DFT results

When NaYPoTe [R-3m] is calculated with DSH, the calculated lowest direct bandgap is 2.885 eV.

When Zr3Te2Se [R32] is calculated with r2SCAN+SOC, the volume per atom is 22.9 Å³ per atom.

We ran HSE12 on the niobium cobalt palladium silicide NbCoPdSi2 [I-4m2] and found that its total magnetic moment per atom is 0.42 Bohr magnetons per atom.

When GaAl3N4 [P-43m] (at 5 GPa) is calculated with DFT-PBEsol, the minimum optical phonon frequency ω_min at the Γ point (imaginary modes negative) is 243.3 cm⁻¹, the average κL at room temperature is 133.9 W/(m K) and the isotropic average of the lattice thermal conductivity tensor at room temperature in the absence of isotopic disorder is 141.1 W/(m K).

When the beryllium mercury zinc telluride Be2HgZnTe4 [P3m1] is calculated with DFT-PBEsol, the conduction-band effective mass is 0.11 m0.

When HfNF [R-3m] is calculated with BLYP, the volume per atom is 12.2 Å³ per atom.

When ordered Ga0.5Al0.5Sb [R3m] (biaxial ε∥ = -1.2%, (0001) plane) is calculated with CAM-B3LYP, the calculated energy band gap is 3.51 eV.

When Ga3AlP2Sb2 [R3m] is calculated with CAM-B3LYP+SOC, the calculated lowest direct bandgap is 2.465 eV.